| compound | case | method | average Ni–C bond distance to the ligand [Å] | average Ni–OH₂ bond length [Å] | number of hydrogen bonds donated to outer-sphere water molecules | number of hydrogen bonds accepted from outer-sphere water molecules |
|---|---|---|---|---|---|---|
| aqueous [Ni(CN)(H2O)5]⁺ | octahedral, triplet, ligand bound by 1 C; ligand, in any protonation state: cyanide | B3LYP-D4/C-PCM with 12 explicit outer waters | 2.036 | 2.134 | 10 | 7 |